Computed values

Compound  Case  Theory  Remark  Ionization potential (IP) [eV]
Mo2S3Se  sheet, -1.2% biaxial strain in its plane  HSE06@PBE  doubtful  6.05